Calculated properties

MACE-MPA-0 (machine-learned potential) predicts that BeZn2 (#38) (remark: without LO-TO splitting) has a highest Γ-point phonon frequency of 369 cm-1. PET-OMat-S (machine-learned potential) predicts that BiTaSe4 (Cm) (remark: without LO-TO splitting) has a highest Γ-point phonon frequency of 221 cm-1. DFT (LDA) predicts that rock-salt HfN (Fm-3m) (remark: without LO-TO splitting) has a highest Γ-point phonon frequency of 520 cm-1. DFT-PBEsol gives TeSe (#123) (under uniaxial strain of -1.5% in the [110] direction) (remark: without LO-TO splitting) a highest Γ-point phonon frequency of 156 cm-1. DFT-r2SCAN predicts that Ta2WN3 (R32) (remark: without LO-TO splitting) has a highest Γ-point phonon frequency of 582 cm-1. DFT-PBE predicts that Li2TaPO6 (P4/m) (at 2 GPa) (remark: without LO-TO splitting) has a highest Γ-point phonon frequency of 939 cm-1. DFT-PBEsol predicts that Ta2O5 (#65) (+1% biaxial strain in (001), no Poisson relaxation) (remark: without LO-TO splitting) has a highest Γ-point phonon frequency of 811 cm-1. PET-OMAD-S+D3(BJ) (machine-learned potential) gives ordered W0.5Mo0.5SSe (#187) (+1% biaxial strain in (0001), no Poisson relaxation) (remark: without LO-TO splitting) a highest Γ-point phonon frequency of 445 cm-1. vdW-DF-C09 predicts that beta-LiAg (#221) (under uniaxial strain of +2% in the [110] direction) (remark: without LO-TO splitting) has a highest Γ-point phonon frequency of 382 cm-1. rev-vdW-DF2 gives SnWS2Se2 (#187) (remark: without LO-TO splitting) a highest Γ-point phonon frequency of 403 cm-1. PET-OMAD-S (machine-learned potential) gives NbWMo2 (#6) (remark: without LO-TO splitting) a highest Γ-point phonon frequency of 258 cm-1. DFT-r2SCAN predicts that SrAl2Si2 (#164) (under uniaxial strain of +2% in the [0001] direction) (remark: without LO-TO splitting) has a highest Γ-point phonon frequency of 375 cm-1. PBE+U predicts that LiCoOSe (R3m) (remark: without LO-TO splitting) has a highest Γ-point phonon frequency of 427 cm-1. PET-MAD-S 1.6 (machine-learned potential) gives ordered AlP0.8As0.2 (#160) (remark: without LO-TO splitting) a highest Γ-point phonon frequency of 479 cm-1. SevenNet-l3i5 (machine-learned potential) gives CdSrCrBiSe6 (#216) (remark: without LO-TO splitting) a highest Γ-point phonon frequency of 220 cm-1. PET-OMat-S (machine-learned potential) gives Zr10Ge7 (#162) (remark: without LO-TO splitting) a highest Γ-point phonon frequency of 268 cm-1. DFT (LDA) gives ordered Sn0.5Ge0.5Se0.5Te0.5 (#160) (under uniaxial strain of +3% in the [0001] direction) (remark: without LO-TO splitting) a highest Γ-point phonon frequency of 179 cm-1. DFT-PBE predicts that HfWO5 (#31) (remark: without LO-TO splitting) has a highest Γ-point phonon frequency of 950 cm-1. PET-OMat-S (machine-learned potential) gives Nb4CrN5 (#166) (remark: without LO-TO splitting) a highest Γ-point phonon frequency of 573 cm-1. DFT-PBEsol gives LiCaSn (P-6m2) (remark: without LO-TO splitting) a highest Γ-point phonon frequency of 352 cm-1. PET-OMAD-S (machine-learned potential) gives Cd2ZnSeTe2 (#156) (remark: without LO-TO splitting) a highest Γ-point phonon frequency of 216 cm-1. MACE-MPA-0 (machine-learned potential) predicts that Al3B2P2As3 (#160) (remark: without LO-TO splitting) has a highest Γ-point phonon frequency of 474 cm-1. DFT-PBE predicts that InAlS3 (R32) (remark: without LO-TO splitting) has a highest Γ-point phonon frequency of 352 cm-1. DFT-PBEsol gives ordered Na0.5Li0.5TaO3 (#155) (remark: without LO-TO splitting) a highest Γ-point phonon frequency of 929 cm-1.